According to r2SCAN with half a core hole, the O atom (of those within 4 Å) whose 1s level changes most at an O vacancy (charge 0) in amorphous In-Ga-Zn oxide (In:Ga:Zn = 1:3:6) (remark: such values missed their lab check; a learned potential made the glass; some sites may ionize in a larger cell; some sites include a lasting rearrangement of the glass) has a shift in the centre of gravity of the O K-edge absorption with respect to the same atom in the absence of the defect, mean across 17 sites of -0.11 eV, an O K-edge absorption centroid shift relative to the same atom without the defect, minimum over 17 sites of -0.34 eV, a shift in the center of gravity of the O K-edge absorption spectrum relative to the same atom in the defect-free structure, highest value among 17 sites of 0.15 eV, a site-to-site variation in the centroid shift of the oxygen K-edge absorption spectrum (1σ, 17 sites) of 0.15 eV, a 3-site average of the K-edge NEXAFS centroid shift for O bonded to 2 Ga and 1 Zn, with respect to the same atom in the defect-free cell of -0.05 eV and a 6-site average of the K-edge NEXAFS centroid shift for O bonded to 1 Ga and 3 Zn, with respect to the same atom in the defect-free cell of -0.16 eV.